Task: estimate the revPBE result for SnCO4 [I-4] (remark: doubtful).
Answer: direction-averaged hole mass mh (harmonic mean) 3.443 m_0